Compound & Symmetry & System & Method & Surface energy [J/m²] \\
\hline
cubic Laves phase Mo2Zr(100) & - & outermost layer half a layer of Mo, subsurface Zr & DFT-r2SCAN & 2.81 \\
V2CuS4(111) & Fd-3m, No. 227 & outermost layer half a layer of V, subsurface Cu & DFT-r2SCAN & 0.81 \\
Na2UO5B(100) & Cmcm, No. 63 & outermost layer NaO, subsurface UO3B & r2SCAN+U & 0.65 \\
KTlBr4 & Pnna & (101) surface, ending in K over Br & r2SCAN+rVV10 & 0.18 \\